With ωB97M-V/SMD//B3LYP-D4, we obtain for Si–Si bond scission in Si(SiH₃)(SnH₃)(OH)-SiH₃ (SiGeSn cluster model) by aqueous F⁻ (3 further explicit waters, etchant at 1 mol/L, associative path) (remark: this method missed its lab check) a Gibbs free energy barrier at 25 °C (largest rise from the reactants or any preceding minimum) of 68.1 kJ mol⁻¹, a log10(k_Eyring/s⁻¹) per bond at 25 °C with 1 mol/L etchant of 0.9 and a log_10 of the per-bond second-order Eyring rate constant (M⁻¹ s⁻¹) at 25 °C in the dilute limit of 0.9.

With LC-ωPBE-D3(BJ)/SMD//B3LYP-D4, we obtain for Si–Ge bond cleavage in Si(GeH₃)(OH)₂-GeH₃ (SiGe cluster model) by HF₂⁻ and NH₄⁺ in aqueous solution (3 further explicit waters, etchant at 1 mol/L, its parts already together, associative path) (remark: this method missed its lab check; ωB97M-V's barriers for Ge and SiGe are far above those from measured etch rates) a Gibbs free energy barrier at 25 °C (largest rise from the reactants or any preceding minimum) of 60.9 kJ mol⁻¹ and a common logarithm of the transition-state theory (TST) rate per bond per second with 1 molar pre-associated etchant at 25 °C of 2.1.

Calculations on H₃PO₄ attack on a Si(OH)₂F-OSi(OH)₃ cluster representing SiO₂ with Si–O bond rupture in aqueous medium (3 further explicit waters, etchant at 1 mol/L, an alternative to the lowest path found, associative path) with ωB97M-V/C-PCM//B3LYP-D4 (remark: this method missed its lab check) yield a Gibbs free energy barrier at 25 °C (largest rise from the reactants or any preceding minimum) of 69.7 kJ mol⁻¹.

Calculations on the Si–O bond-breaking reaction of HF with the zirconium silicate cluster Si(OH)₃-OZr(OH)₃ in water (3 further explicit waters, etchant at 1 mol/L, associative path) with PBE0-D3(BJ)/SMD//B3LYP-D4 (remark: this method missed its lab check; the metal has fewer neighbors than in many solids, so may react far more easily than its film; the metal may hold too few waters; forms with a further bridge, which can be much lower, were left out) yield a Gibbs free energy barrier at 25 °C (largest rise from the reactants or any preceding minimum) of 69.8 kJ mol⁻¹ and a log10(k_Eyring/s⁻¹) per bond at 25 °C with 1 mol/L etchant of 0.6.